DFT results

Crystal	Space group	Case	Theory	Remark	Result
Pb2SnSTe2	P3m1, no. 156	at 6 GPa	DFT-r2SCAN	doubtful	shortest Pb–neighbor distance in the first coordination shell 2.926 Å
PbBr3	C2/m, no. 12	-	r²SCAN+rVV10	-	shortest Pb–neighbor distance in the first coordination shell 2.980 Å; longest Pb bond length in the first coordination shell 3.211 Å